Computed values

| Formula | Functional | Remark | Gibbs adsorption energy within the harmonic approximation at 200 °C and 10 Pa [eV] | Gibbs adsorption energy within the harmonic approximation at 300 °C and 10 Pa [eV] | Gibbs adsorption energy within the harmonic approximation at 400 °C and 10 Pa [eV] |
|---|---|---|---|---|---|
| AlCl3* on Al-terminated Al3Ti(110) | optB88-vdW//rev-vdW-DF2 | the same calculation in rev-vdW-DF2 missed its lab check on binding energies | -0.80 | -0.55 | -0.30 |
| NHNH(ads) on nitrogen-terminated ε-TaN(10-11) | RPBE//rev-vdW-DF2 | the same calculation in rev-vdW-DF2 missed its lab check on binding energies | -2.25 | -1.98 | -1.72 |
| CH3OH(ads) on Ir(111) | rev-vdW-DF2 | this method missed its lab check on binding energies | 0.51 | 0.75 | 0.98 |
| CF3CHO(ads) on Ru(0001) | rev-vdW-DF2 | this method missed its lab check on binding energies | -0.18 | 0.10 | 0.38 |
| HCl adsorbed at the (011) face of IrSi with Si termination (axis convention b < a < c) | r2SCAN+rVV10//rev-vdW-DF2 | the same calculation in rev-vdW-DF2 missed its lab check on binding energies | 0.58 | 0.78 | 0.98 |
| SiH3OH* on Si-terminated Mo5Si3(110) | optB88-vdW//rev-vdW-DF2 | the same calculation in rev-vdW-DF2 missed its lab check on binding energies | 0.01 | 0.26 | 0.52 |
| cyclo[CH2CH2CH2CH2CH2] adsorbed on Rh(111) | r2SCAN+rVV10//rev-vdW-DF2 | the same calculation in rev-vdW-DF2 missed its lab check on binding energies; the slab's lower magnetic state isn't used | 0.32 | 0.57 | 0.81 |
| CO2* on Al-terminated Al3Ta(110) | r2SCAN+rVV10//rev-vdW-DF2 | the same calculation in rev-vdW-DF2 missed its lab check on binding energies | 0.16 | 0.41 | 0.65 |
| CH2CHOH(ads) on Co(0001) | optB88-vdW//rev-vdW-DF2 | the same calculation in rev-vdW-DF2 missed its lab check on binding energies | 0.28 | 0.55 | 0.82 |
| BHBr2 adsorbed on Mo(111) | optB88-vdW//rev-vdW-DF2 | the same calculation in rev-vdW-DF2 missed its lab check on binding energies | -1.64 | -1.38 | -1.13 |
| SiH2Br2 adsorbed on Si-terminated HfSi(210) (axes b < c < a) | rev-vdW-DF2 | this method missed its lab check on binding energies; some starts fell apart, so it may be short-lived | -0.76 | -0.50 | -0.25 |
| CH3CCH on the γ-TiAl(110) surface terminated by Al | rev-vdW-DF2 | this method missed its lab check on binding energies | -1.18 | -0.92 | -0.65 |
| CH3F adsorbed on Si-terminated C49-TiSi2(021) (axes a < c < b) | optB88-vdW//rev-vdW-DF2 | the same calculation in rev-vdW-DF2 missed its lab check on binding energies | 0.73 | 0.91 | 1.09 |
| Mo((CH3)3CN)2(N(CH3)2)2 adsorbed on Si-terminated Mo3Si(110) | rev-vdW-DF2 | this method missed its lab check on binding energies | -1.10 | -0.70 | -0.29 |
| NH3 on the mixed nitrogen/titanium-terminated TiN (100) surface | RPBE//rev-vdW-DF2 | the same calculation in rev-vdW-DF2 missed its lab check on binding energies | 0.74 | 0.96 | 1.17 |
| SiH2I2 adsorbed on Si-terminated TaSi2(10-12) | optB88-vdW//rev-vdW-DF2 | the same calculation in rev-vdW-DF2 missed its lab check on binding energies; some starts fell apart, so it may be short-lived | 0.15 | 0.40 | 0.66 |
| I2 adsorbed on Si-terminated tetragonal WSi2(112) | optB88-vdW//rev-vdW-DF2 | the same calculation in rev-vdW-DF2 missed its lab check on binding energies; some starts fell apart, so it may be short-lived | -0.11 | 0.12 | 0.34 |
| NbF3 adsorbed on Si-terminated NbSi2(10-12) | optB88-vdW//rev-vdW-DF2 | the same calculation in rev-vdW-DF2 missed its lab check on binding energies; the surface itself rearranges; some starts fell apart, so it may be short-lived | -1.92 | -1.62 | -1.33 |
| CH3C(CH2)OH on the mixed nickel/silicon-terminated NiSi (111) surface | r2SCAN+rVV10//rev-vdW-DF2 | the same calculation in rev-vdW-DF2 missed its lab check on binding energies | -0.67 | -0.37 | -0.08 |
| HCHO adsorbed on Al/Rh-terminated RhAl(110) | optB88-vdW//rev-vdW-DF2 | the same calculation in rev-vdW-DF2 missed its lab check on binding energies | 0.08 | 0.34 | 0.59 |
| SiF3N(CH3)2* on Si-terminated NiSi2(111) | r2SCAN+rVV10//rev-vdW-DF2 | the same calculation in rev-vdW-DF2 missed its lab check on binding energies | 0.74 | 1.00 | 1.25 |
| CoF2 adsorbed on Co/Si-terminated CoSi(100) | optB88-vdW//rev-vdW-DF2 | the same calculation in rev-vdW-DF2 missed its lab check on binding energies; some starts fell apart, so it may be short-lived | -1.74 | -1.48 | -1.21 |
| adsorbed Al(N(CH3)2)F2 on the mixed Al–Co-terminated (110) facet of CoAl | rev-vdW-DF2 | this method missed its lab check on binding energies | -0.81 | -0.52 | -0.24 |
| SiH4 adsorbed on Ni-terminated δ-Ni2Si(100) (axes b < a < c) | RPBE//rev-vdW-DF2 | the same calculation in rev-vdW-DF2 missed its lab check on binding energies | 0.02 | 0.25 | 0.48 |